DFT results

gas-phase reaction Zr(NMe2)4(PH3) → Zr(NMe2)4 + PH3 by PBE0-D3(BJ) → d(Zr-P) to the leaving ligand in the reactant 3.021 angstrom, total Wiberg-Mayer bond order to the dissociating ligand 0.21, relaxed stretching force constant of the bond being broken 20 N/m, Q$_{Bader}$(L), L = leaving ligand, reactant geometry 0.01 e, electronic dissociation energy to unrelaxed fragments 43 kJ mol⁻¹
gas-phase reaction Zr(NMe2)4(PMe3) → Zr(NMe2)4 + PMe3 by PBE0-D3(BJ) → d(Zr-P) to the leaving ligand in the reactant 2.940 angstrom, total Wiberg-Mayer bond order to the dissociating ligand 0.28, relaxed stretching force constant of the bond being broken 42 N/m, Q$_{Bader}$(L), L = leaving ligand, reactant geometry 0.05 e, electronic dissociation energy to unrelaxed fragments 86 kJ mol⁻¹
gas-phase reaction ZrCl4(PMe3) → ZrCl4 + PMe3 by PBE0-D3(BJ) → d(Zr-P) to the leaving ligand in the reactant 2.791 angstrom, total Wiberg-Mayer bond order to the dissociating ligand 0.42, relaxed stretching force constant of the bond being broken 83 N/m, Q$_{Bader}$(L), L = leaving ligand, reactant geometry 0.15 e, electronic dissociation energy to unrelaxed fragments 146 kJ mol⁻¹